## amorphous Si3N4 with 4.3 NH2 and 4.3 NH per nm², reaction Mo(cht)(CO)3 → Mo(cht)(CO)2* + CO (Mo(cht)(CO)3 = tricarbonyl(cycloheptatriene)molybdenum) at a full inhibitor layer of acetic acid (bound by AcOH + NH2* → C2H3O2* + NH3; 4.3 per nm²), less one molecule per cell,, 1.16 nm² cell
r²SCAN+rVV10 results
remark: one patch of a glass that a learned potential made; the slab has a lower form
Bader charge of the reacting N atom at the transition state: -1.95 e
Bader charge of the reacting Mo atom at the transition state: 1.33 e
Bader charge of the reacting C atom at the transition state: 1.10 e